Calculated properties

| compound | space group | system | functional | remark | result | measured |
|---|---|---|---|---|---|---|
| CuRu2PtZn | C2/c, no. 15 | - | DFT (r2SCAN) | - | crystal density 12.86 g/cc; mean nearest-neighbour distance 2.582 Å; cell length a 4.613 Å; b lattice parameter 13.35 Å; unit-cell parameter c 4.755 Å; angle between the a and c axes of the conventional cell 111.8 deg | - |
| SrCu2Al3 | Cmcm | neutral Sr vacancy, 24-atom cell, from the pure elements | PET-OMat-S (machine-learned potential) | - | E_f 2.06 eV | - |
| HfPt2O6 | P-31m, no. 162 | - | DFT-PBEsol | doubtful | harmonic average of the effective mass of holes over crystal directions 2.050 m0 | - |
| Ca2WO5 | C2 | - | LAK | doubtful | harmonic average of the effective mass of holes over crystal directions 2.462 m0 | - |
| Sc3CoIn3Ge2 | P31m, no. 157 | - | hybrid DFT (HSE06) | - | DOS within ~0.4 eV of E_F 0.288 states/eV per atom | - |
| ScPd7Ga2 | I4/mmm, no. 139 | (100) surface plane, 6.0 Å film | HISS | - | workfunction 4.44 eV | - |
| BaMg2P2O8 | R-3, no. 148 | - | HISS+SOC | - | elastic modulus C13 37.02 GPa; elastic modulus C33 73.44 GPa; elastic modulus C44 47.29 GPa; Poisson's ratio (Voigt–Reuss–Hill average) 0.208 | - |
| Ti2VSi2Ge | Cmmm, no. 65 | neutral point defect v_Si, 36-atom cell, from the pure elements | hybrid DFT (HSE06) | doubtful: it includes the strain energy of another functional's geometry | E_f 2.12 eV | - |
| La3ScZn4 | P4/mmm | Ti substituting for Sc, 1 in 4 | DFT (LDA) | - | DOS within ~0.4 eV of E_F 0.975 states/eV per atom | - |
| Hf4TiZn5 | P4/mmm | (101) surface, 9.5 Å film | PET-OMat-S+D3(BJ) (machine-learned potential) | - | surface energy per unit area 2.28 J m⁻² | - |
| TaRh3 | P6_3/mmc, no. 194 | - | hybrid DFT (HSE06) | doubtful: it includes the strain energy of another functional's geometry | E_f -0.76 eV per atom | - |
| In3GaAs4 | Pm, no. 6 | neutral point defect As_i, 32-atom cell, from the pure elements | vdW-DF2 | doubtful: it includes the strain energy of another functional's geometry | E_f 3.23 eV | - |
| Ta4C2N | R-3m, no. 166 | (11-20) surface plane, 6.2 Å film | DFT (r2SCAN) | - | workfunction 3.70 eV | - |
| KSn2Se2S2 | P1, no. 1 | - | DFT (r2SCAN) | - | E_f -0.74 eV per atom | - |
| Pd3S2 | R32 | (10-11) surface, 8.7 Å film | DFT (r2SCAN) | - | DOS within ~0.2 eV of E_F 0.444 states/eV per atom | - |
| manganese tungstate | Cmcm, no. 63 | neutral point defect V_W, 36-atom cell | DFT-PBEsol | not the ground state; doubtful | calculated largest eigenvalue gap in the neighborhood of the Fermi level 0.426 eV | - |
| chalcopyrite cadmium germanium phosphide | - | point defect F_P, 1 in 16 | DFT (r2SCAN) | - | calculated largest eigenvalue gap in the neighborhood of the Fermi level 0.718 eV; calculated E_gap (HOMO-LUMO) 0.718 eV | undoped CdGeP2 (chalcopyrite, I-42d): band gap = 1.8 eV (298 K) |
| Y2PbTe4 | C2/m | (001) surface, 13.6 Å film | hybrid DFT (HSE06) | - | calculated min. direct gap 1.106 eV | - |
| Fe2Co2Ni | R3m | (11-20) surface, 6.2 Å film | AM05 | - | workfunction 3.78 eV | - |
| CsLiCu2Br4 | I222, no. 23 | - | HISS+SOC | - | calculated band-gap energy 4.37 eV | - |
| Y6ZnSe5 | C2/m | (010) surface, 12.1 Å film | DFT (r2SCAN) | - | mean nearest-neighbour distance 2.809 Å; z_max − z_min of the slab's atomic positions 10.40 Å; smallest interatomic separation 2.683 Å | - |
| PdAu2In | I-4m2, no. 119 | - | DFT (r2SCAN) | - | cell length a 4.142 Å; unit-cell parameter c 8.145 Å | - |
| BaCaCuBiO5 | P4mm | N substituting for O (4-fold site), 1 in 20 | DFT (r2SCAN) | - | DOS within ~0.4 eV of E_F 0.152 states/eV per atom; spin polarisation of the electronic states near the Fermi level -12.73 % | - |
| Fr2KFeF6 | Fm-3m, no. 225 | point defect Ag_K, 1 in 4 | MS1 | - | total magnetization of the cell 20 μB; largest local magnetic moment (spin contribution) 4.273 μB | - |